Within RPBE//rev-vdW-DF2, Al(N(CH3)2)3* on Al-terminated RuAl(100) (remark: the same calculation in rev-vdW-DF2 missed its lab check on binding energies) is found to have a harmonic free energy of adsorption at 10 Pa (200 °C) of 0.43 eV, a harmonic free energy of adsorption at 10 Pa (300 °C) of 0.75 eV and a harmonic free energy of adsorption at 10 Pa (400 °C) of 1.07 eV.

Within r2SCAN+rVV10//rev-vdW-DF2, the reaction Al(CH3CH(CH2)CH3)2* + ScBr3* → Al(CH3CH(CH2)CH3)2Br* + ScBr2* on Al/Sc-terminated Al3Sc(111) (remark: this method puts whole depositions too far uphill) is found to have a reaction energy (each species adsorbed separately) of 0.86 eV.

The phosphorus-arsenic pair (P(Si)–As(Si)) in alpha-quartz silica (charge -1, spin 1/2, about C1 symmetry, nucleus: O with 1 Si at 1.58 Å and 1 As at 2.07 Å, 2.07 Å from the atom with the most spin) was studied in DD-PBE0 on HSE06 geometries (remark: this charge is never the stable one), where its isotropic ¹⁷O hyperfine coupling a equals -2.20 MHz, its axial ¹⁷O hyperfine coupling b (A∥ = a + 2b) equals -9.35 MHz and its net spin on the atom (in its Voronoi cell) equals 0.052 electrons.

a Si dangling bond (backed by two Si and one O) near the interface of HfO2/SiO2 on Si(001) (0.6 Å into the Si from interface 1, the upper (001) face of Si against SiO2, total charge 0, reaction: Si• + H2 → Si-H + H) was studied in RPBE + transition-state theory with a kT/h prefactor (remark: one path at one site in one model; the released atom ends up bonded, not free; the same calculation in HSE06 missed its lab check), where its log10 of the zero-point-corrected forward rate per second (at 125 °C) equals -0.2, its log10 of the zero-point-corrected forward rate per second (at 400 °C) equals 5.4, its log10 of the zero-point-corrected reverse rate per second (at 125 °C) equals 7.4 and its log10 of the zero-point-corrected reverse rate per second (at 400 °C) equals 9.9.

gaseous ZrCl4(NCMe) (NCMe: acetonitrile) was studied in PBE0-D3(BJ), where its Zr-Cl distance (centre to ligand) equals 2.349 Å, its Zr-N distance (centre to ligand) equals 2.394 Å, its intrinsic atomic orbital charge on the central Zr equals 1.27 e and its Bader charge on the central Zr equals 2.43 e.

Within rev-vdW-DF2, the RhF6 + B → RhF5 + BF reaction with all species adsorbed on Rh(111) (remark: this method missed its lab check) is found to have an activation barrier from the separately adsorbed reactants of 0.50 eV.

Within ωB97M-V/SMD//B3LYP-D4, the aqueous cleavage of the Si-O bond of SiF3-OSiH3 (a cluster model of SiO2) by HF2⁻ with NH4⁺ (3 further explicit waters, etchant at 1 mol/L, its parts already together, associative path) (remark: this method missed its lab check; the change with temperature is unreliable) is found to have a Gibbs energy barrier at 80 °C (largest rise from the reactants or any minimum reached first) of 30.8 kJ/mol and a log10 of the Eyring rate per bond in s⁻¹ (80 °C, 1 mol/L of preassociated etchant) of 8.3.

An O atom (bonded to 2 In, 1 Ga and 1 Zn; 3.48 Å from the defect) at an O vacancy (charge 0; the missing O was bonded to 1 In and 2 Ga; nearest metals Ga at 1.4 Å, Ga at 1.5 Å, In at 2.3 Å, In at 3.3 Å and In at 3.7 Å) in a-InGaZnO4 cooled at a rate of 270 × 10¹² K/s was studied in HSE06 on r2SCAN geometries (remark: such values missed their lab check; a learned potential made the glass; includes a lasting rearrangement of the glass), where its quadrupole coupling C_Q of ¹⁷O equals -2.59 MHz.

Within rev-vdW-DF2 with HSE06 band edges, Ta on Cu's site in Cu2O [Pn-3m] (with the pure elements as reservoirs) (remark: not checked against measurements) is found to have a formation energy with Fermi level in mid gap of 0.54 eV and a most stable charge with Fermi level in mid gap of 0.00 e.

An O atom (neighbours Ga at 1.82 Å (which has 3 O), Ga at 1.86 Å (4 O), Zn at 2.00 Å (4 O); 2.88 Å from the defect) at an O vacancy holding one H (charge 0; as H on metal; the missing O was bonded to 1 Ga and 2 Zn; nearest metals Zn at 1.5 Å, Zn at 2.1 Å, Ga at 2.7 Å, Ga at 3.0 Å and Ga at 3.4 Å) in amorphous gallium zinc oxide with an atomic Ga:Zn ratio of 1:1 was studied in LAK on r2SCAN geometries (remark: a learned potential made the glass; this form is never the stable one in HSE06), where its net s spin on the atom (in its PAW sphere) equals 0.006 electrons and its net p spin on the atom (in its PAW sphere) equals 0.084 electrons.

Within r2SCAN+rVV10, one NH3 molecule in amorphous carbon-doped silicon oxide (SiCOH) with a methyl/Si molar ratio of two thirds (represented by Si27C18O45H54) (most favorable site in one cell, center to nearest glass atom 2.11 Å before insertion, shortest contact after insertion 2.22 Å for H–H, no thermal motion) (remark: the glass is a bond-switching model) is found to have a harmonic wavenumber of the guest with the glass held still (highest mode) of 3560 cm-1, a harmonic wavenumber of the guest with the glass held still (2nd highest mode) of 3550 cm-1, a harmonic wavenumber of the guest with the glass held still (3rd highest mode) of 3440 cm-1, a harmonic wavenumber of the guest with the glass held still (4th highest mode) of 1650 cm-1, a harmonic wavenumber of the guest with the glass held still (5th highest mode) of 1640 cm-1 and a harmonic wavenumber of the guest with the glass held still (6th highest mode) of 1100 cm-1.

Within ωB97X-D3(BJ), the reactant complex of the gas-phase oxidative addition RhCl3 + HCl → RhHCl4 (singlet) is found to have a Cl-H distance (bond that the reaction breaks) of 1.29 Å, a Cl-H Mayer bond order (bond that the reaction breaks) of 0.92, a Rh-Cl distance (bond that the reaction forms) of 2.49 Å, a Rh-Cl Mayer bond order (bond that the reaction forms) of 0.42, a Rh-H distance (bond that the reaction forms) of 2.80 Å and a Rh-H Mayer bond order (bond that the reaction forms) of 0.00.

Within r2SCAN, a missing yttrium atom in yttrium monosilicide [#63] (remark: not checked against measurements) is found to have a migration volume (along a) of 5.3 Å³, a Vineyard attempt frequency (along a) of 16 THz and a magnitude of the saddle's imaginary frequency (along a) of 2.7 THz.

one Pd atom on free-standing monolayer h-BN with a single B vacancy, at 6% biaxial tension (at the transition state for passing through) was studied in r2SCAN+rVV10, where its distance from the sheet's mid-plane equals 0.00 Å, its Bader charge of Pd equals 0.81 e, its Hirshfeld moment of Pd equals 0.45 μB, its net spin moment equals 1 μB, its shortest Pd-N distance equals 1.90 Å and its deformation energy of the sheet equals 0.36 eV.

Within harmonic transition-state theory on RPBE//rev-vdW-DF2, the surface reaction Ta(CH3)* + H* → Ta* + CH4* on the Al-terminated Al3Ta(110) surface (remark: the saddle is only one stage's, and another may be higher; DFT didn't follow the whole path) is found to have a log10 of the backward rate constant in s⁻¹ (300 °C, per site at unit coverages) of 6.2.

Sb on Ga's site in wurtzite GaN [P63mc] (charge +1, spin 1/2, about C3v symmetry, nucleus: N with 3 Ga at 1.96 Å and 1 Sb at 2.12 Å, with the most spin) was studied in DD-PBE0 on HSE06 geometries, where its isotropic ¹⁴N hyperfine coupling a equals 85.2 MHz, its axial ¹⁴N hyperfine coupling b (A∥ = a + 2b) equals 10.0 MHz, its quadrupole coupling eQVzz/h of ¹⁴N equals 0.77 MHz and its net spin on the atom (in its Voronoi cell) equals 0.201 electrons.

Within HSE06//r2SCAN+rVV10, initially clean MgO(100) with 11.4 adsorbed HCl molecules per nm² (surface area of 1.41 nm² per cell) (remark: a rebuilt layer, which a real surface needn't reach) is found to have a highest occupied level of the slab's upper half (relative to vacuum) of -9.02 eV and a lowest unoccupied level of the slab's upper half (relative to vacuum) of -2.81 eV.

Within r2SCAN, an O atom (bonded to 2 In and 1 Ga at 1.85 to 2.19 Å) in amorphous In-Ga-Zn-O (In:Ga:Zn = 3:1:1) (undefected host, quenched structure no. 2) (remark: such values missed their lab check; a learned potential made the glass) is found to have a quadrupole coupling C_Q of ¹⁷O of 5.46 MHz and a field-gradient asymmetry η of 0.49.

Within BEEF-vdW on rev-vdW-DF2 geometries, an ordered monolayer of the alkyne C6H10 (R-C≡CH → RCC* + ½ H2, R = butyl) on clean Co(0001) (molecular coverage 3.81 nm⁻², 1 per periodic cell) (remark: not checked against measurements; uncertain by about 0.2 μB) is found to have a change in the ferromagnetic slab's spin moment on coating of -1.2 μB per molecule.

a (001) slab of Hf0.5Zr0.5O2 in the polar orthorhombic Pca2_1 phase between the VO2 faces of shorted SrVO3(001) electrodes (8 cation planes thick, ordered alloy, cubic perovskite SrVO3 strained to fit the film, abrupt single-domain model, polarization counted from cubic fluorite, at the interface that the polarization points toward) was studied in r2SCAN+rVV10 (remark: not checked against measurements; the electrode is strained by up to 6.8%; an electrode reconstructed), where its areal density of contacts from the film's Hf to the electrode's V equals 15.1 per nm², its shortest length of contacts from the film's Hf to the electrode's V equals 3.00 Å, its mean length of contacts from the film's Hf to the electrode's V equals 3.30 Å, its areal density of contacts from the film's Zr to the electrode's Sr equals 3.8 per nm², its shortest length of contacts from the film's Zr to the electrode's Sr equals 4.15 Å and its mean length of contacts from the film's Zr to the electrode's Sr equals 4.15 Å.

Titanium at an interstitial site in α-arsenic triselenide (using elemental reference phases for the atomic chemical potentials) was studied in r2SCAN+rVV10 with HSE06 band edges (remark: a lower state may be missing; not checked against measurements), where its formation energy with Fermi level in mid gap equals -1.05 eV and its most stable charge with Fermi level in mid gap equals 0.00 e.

Within ωB97M-V//ωB97X-D3(BJ), gaseous HfH3 (name: hafnium trihydride) (remark: not checked against measurements) is found to have a vertical ionization energy of 7.70 eV and an adiabatic ionization energy of 7.31 eV.

The reaction Mo(NtBu)2(NMe2)2 → Mo(NtBu)(NMe2)2* + NtBu* (Mo(NtBu)2(NMe2)2 = bis(tert-butylimido)bis(dimethylamido)molybdenum) at a full inhibitor layer of acetylacetone (enol) (bound by Hacac → C5H7O2* + ½ H2; 3.3 per nm²), less one molecule per cell, on clean Mo(110) (A = 1.54 nm² per cell) was studied in optB88-vdW//r2SCAN+rVV10 (remark: not checked against measurements; from a constrained structure, not a true saddle; its electronic state is in doubt), where its transition-state energy (relative to the separated reactants) equals 3.75 eV, its activation barrier (from the adsorbed state) equals 4.89 eV and its shift of the transition-state energy by the inhibitor (inhibited less uninhibited surface, each at its best site) equals 7.97 eV.

Within optB88-vdW//rev-vdW-DF2, the reaction N2H4* → 2 NH2* on Ru(0001) precovered with 1.3 PhEt per nm² (1.59 nm² cell, PhEt: ethylbenzene) (remark: the same calculation in rev-vdW-DF2 missed its lab check on clean surfaces' barriers; any barrier to entering the layer is left out) is found to have an energy of the transition state relative to the gas-phase reactant of -1.05 eV.

A surface Si atom (bonded to 3 Si, and to N of the adsorbate; 0.4 Å below the adsorbate-free surface's top heavy atom) beside intact adsorbed pyridine on bare Si(100), with buckled dimers (p(2×2)) (coverage 0.85 per nm²) was studied in r2SCAN+rVV10, where its shortest bond length Si-Si equals 2.36 Å, its longest bond length Si-Si equals 2.42 Å and its bond length Si-N (to the adsorbate) equals 1.89 Å.

the gas-phase oxidative addition W(CO)5 + NH3 → WH(NH2)(CO)5 was studied in ωB97M-V//ωB97X-D3(BJ) (remark: this method missed its lab check on transition metals' reaction enthalpies), where its reaction enthalpy at 298 K equals -10.1 kJ/mol, its Gibbs energy of reaction at 100 °C and 1 bar equals 39.9 kJ/mol, its Gibbs energy of reaction at 200 °C and 1 bar equals 53.1 kJ/mol, its Gibbs energy of reaction at 300 °C and 1 bar equals 65.9 kJ/mol and its Gibbs energy of reaction at 400 °C and 1 bar equals 78.5 kJ/mol.

Within r2SCAN-D4//ωB97X-D3(BJ), gaseous SiH3(dmp) (name: (3-dimethylaminopropyl)silane) (remark: not checked against measurements) is found to have a vertical ionization energy of 8.02 eV and an adiabatic ionization energy (the cation is rearranged) of 7.49 eV.

Substitutional Nb on the W site at a stacking fault on the (110) plane in tungsten disilicide [#139] (one half-crystal displaced by 1/4[1-11] relative to the other) was studied in r2SCAN, where its Bader charge of Nb (on the site nearest the fault plane) equals 0.76 e, its distance from Nb to its nearest atom (on the site nearest the fault plane) equals 2.595 Å, its Bader charge of Nb (far from the fault) equals 0.76 e, its distance from Nb to its nearest atom (far from the fault) equals 2.616 Å and its relaxation volume (far from the fault) equals 3.1 Å³.

Decohesion at a (111) layer of beryllium atoms substituting for aluminum in aluminum [#225] (1 Be per 4 primitive in-plane unit cells (planar density 3.63 × 10¹⁴ cm⁻²), electrically neutral cell, fracture plane between layers initially 2.30 Å apart) was studied in PBEsol on rescaled r2SCAN geometries (remark: not checked against measurements), where its change in the rigid work of separation per Be atom (from the pure crystal's) equals 0.27 eV, its peak traction (in rigid separation, estimated at r2SCAN's peak opening) equals 13.6 GPa and its relative change in the peak traction (from the pure crystal's, estimated at r2SCAN's peak opening) equals 11.6 %.

A Ga atom (neighbours O at 1.77, 1.83, 1.86 and 2.06 Å; nearest metal Ga at 2.74 Å; 3.21 Å from the defect) at an O vacancy (charge +2; the missing O was bonded to 2 Ga and 1 Zn; nearest metals Zn at 1.9 Å, Ga at 2.2 Å, Zn at 2.5 Å, Zn at 2.6 Å and Ga at 2.9 Å) in amorphous In-Ga-Zn-O (In:Ga:Zn = 1:1:2) was studied in r2SCAN (remark: not checked against measurements; a learned potential made the glass; includes a lasting rearrangement of the glass; without the cell's charged background, about 0.2 eV higher per unit of positive charge; with the core hole its sign may differ), where its initial-state Ga 1s binding-energy shift (relative to its element's mean in the defect-free film) equals 0.23 eV and its initial-state Ga 1s binding-energy shift (relative to the same atom without the defect) equals 0.58 eV.

S-substituted InP (F-43m, 3.12% S occupancy on the P site, 6.1×10²⁰ cm⁻³) (neutral dopants in a periodic supercell, lattice constants fixed at the undoped r2SCAN+rVV10 values, without SOC) was studied in TASK on r2SCAN geometries (remark: the same calculation in HSE06 missed its lab check), where its rise of the absorption edge (undoped host with as many electrons in rigid bands) equals 0.810 eV, its optical effective mass (undoped host with as many electrons in rigid bands) equals 0.282 m_e and its unscreened plasma energy (undoped host with as many electrons in rigid bands) equals 1.73 eV.

A surface N atom (bonded to 3 Si; 3.0 Å below the surface's top heavy atom; one of 11 alike) of a-Si3N4 surface at coverages of 4.3 nm⁻² for NH2 and 4.3 nm⁻² for NH was studied in r2SCAN ΔSCF on r2SCAN+rVV10 geometries (remark: its lab check passed, but had no case like this; one small patch, and a learned potential made the glass; the surface is metastable, as it has a lower form), where its core-level N 1s binding energy (from the vacuum level, calibrated to one measured line) equals 401.13 eV, its core-level N 1s binding-energy shift (relative to the substrate's own line) equals 0.11 eV, its initial-state part of the N 1s shift (relative to the substrate's own line) equals 0.19 eV and its final-state (screening) part of the N 1s shift (relative to the substrate's own line) equals -0.08 eV.